First-principles data

formula, symmetry, method, D(E_F) [per eV per atom]
NdCo2In, "Pmma, no. 51", DFT-r2SCAN, 0.58